compound; symmetry; system; functional; remark; magnetic moment [Bohr magnetons per atom]
EuCuOSe; P4/nmm; (100) surface, 3.9 Å film; HSE06; -; 1.53
orthorhombic Co2 Fe2 Nb1 Zr1; Imm2; -; PBEsol; doubtful; 0.48
InCrO3; Pnma; -; PBEsol+SOC; not the ground state; 0.60
tetragonal Fe1 Hf3 Mn2; P4/mmm; -; WC; -; 0.22
TaMoFe4; -; (10-10) film, about 8 Å thick; PBEsol; -; 0.72
orthorhombic CoC₄N₂H₄Cl₂; Cmmm; 2D form, 2L; EV93; -; 0.23
tetragonal In1 Ni2 Np2 (100); P4/mbm; 7.0 Å thick film; PBEsol; not the ground state; 1.53
orthorhombic Ba1 F4 Ni1 (010); Cmc2₁; 21.6 Å thick film; HSE06; -; 0.33
monoclinic Cl2 Mn1 O2 Sn2; C2/m; 2D form, 1-layer slab; vdW-DF-cx; not the ground state; 0.71
monoclinic Cu1 F3; C2/m; -; r²SCAN-L; -; 0.50
Sr2FeTaO6; P21/c; -; TASK; not the ground state; 0.50
cubic H1 Ho1 O1; F4̄3m; -; HISS; -; 1.33
monoclinic Cu4 Ni3 (100); C2/m; 4.1 Å thick film; PBEsol; -; 0.14
tetragonal Al2 Co3 Si1; P4/mmm; -; r²SCAN; -; 0.23
rhombohedral Cr1 F6 Rb1; R3̄; -; rMS-RPBEl; -; 0.12
VPt2S4Te2; C2/m; -; HISS; -; 0.20